First-principles data

We ran PBE0-D3(BJ)/SMD//B3LYP-D4 on CH3COOH + SiF(NHSiH3)3 → SiF(NHSiH3)2(OC(O)(CH3)) + SiH3(NH2) in water (non-ionized species at 1 mol·L⁻¹ in pure water, solvent not modeled explicitly) (remark: checked against only a few measurements) and found that its Gibbs energy of reaction at 25 °C is -5.3 kJ/mol.
When a Zn–vacancy defect pair (Zn_{Ga}–V_{Ga}) in wurtzite GaN (space group P6_3mc, hexagonal) (total spin moment of 2 μB in the 0 charge state and 3 μB in the -1 charge state, with a metastable structure in the 0 charge state) is calculated with hybrid DFT (HSE06) (remark: the same atoms are lower as another defect; may be a broken-symmetry spin state; the spin is unsure; the carrier changes its orbital on the way; such barriers missed their lab check, and real ones can be far lower), the Marcus capture barrier (hole capture at charge -1) is 0.20 eV.
We ran HSE06+rVV10 on r2SCAN+rVV10 geometries on one Hf atom on free-standing monolayer 1H-MoTe2 with two Te vacancies, one in each face and as close as they can be (where it lands, in a periodic sheet of 61 atoms) and found that its highest filled level relative to the vacuum (on the atom's side) is -4.98 eV and its lowest empty level relative to the vacuum (on the atom's side) is -3.68 eV.
We ran harmonic transition-state theory on rev-vdW-DF2 on the reaction AlH(CH3)2* → AlH(CH3)* + CH3* on Al/Ir-terminated IrAl(110) precovered with 7.8 Cl per nm² (1.02 nm² cell) (remark: this method missed its lab check on clean surfaces' barriers; the layer rearranges into a higher form than its reference, and a lower one may exist; the saddle has no imaginary mode on a rigid slab; the surface itself rearranges; the barrier may be too low, as DFT didn't follow the whole path) and found that its log10 of the backward rate constant in s⁻¹ (300 °C, per site at unit coverages) is 4.2.